Calculated properties

When the first intermediate on the reaction profile for Ga-As bond breaking in water with H₂SO₄ as the etchant (GaAs represented by the Ga(OH)₂(H₂O)-AsH₂ cluster) (3 further explicit waters, etchant at 1 mol/L, its parts already together, a path on which the metal first binds the new group; at this point: with the bond whole and no new group other than water on the metal) is calculated with ωB97M-V/SMD//B3LYP-D4, the Wiberg bond index (WBI) for the Ga-As bond to the departing group is 0.60, the partial charge on the central Ga from IAO population analysis is 1.23 e and the net atomic charge of the leaving As from IAO population analysis is 0.37 e.
When the first transition state encountered when liquid water cleaves the Ga-As bond of Ga(OH)₂(H₂O)-AsH₂ (a cluster representing GaAs) (2 further explicit waters, in pure water, hydrolysis; at this point: H transfer) is calculated with ωB97M-V/SMD//B3LYP-D4, the Wiberg bond index (WBI) for the Ga-As bond to the departing group is 0.78, the partial charge on the central Ga from IAO population analysis is 1.14 e and the net atomic charge of the leaving As from IAO population analysis is 0.10 e.
When the first transition state in the aqueous cleavage of the Ga-As bond of GaCl2(H2O)-AsH2 (a cluster model of GaAs) by acid hydrolysis with H3O⁺ (3 further explicit waters, etchant at 1 mol/L, hydrolysis; at this point: H transfer) is calculated with ωB97M-V/SMD//B3LYP-D4, the Wiberg bond index (WBI) for the Ga-As bond to the departing group is 0.83, the partial charge on the central Ga from IAO population analysis is 0.83 e and the net atomic charge of the leaving As from IAO population analysis is 0.18 e.
When the second transition state in the aqueous cleavage of the Ga-As bond of Ga(OH)2(H2O)-AsH2 (a cluster model of GaAs) by acid hydrolysis with H3O⁺ (2 further explicit waters, etchant at 1 mol/L, hydrolysis; at this point: Ga-As breaks) is calculated with ωB97M-V/SMD//B3LYP-D4, the Wiberg bond index (WBI) for the Ga-As bond to the departing group is 0.09, the partial charge on the central Ga from IAO population analysis is 1.40 e and the net atomic charge of the leaving As from IAO population analysis is 0.14 e.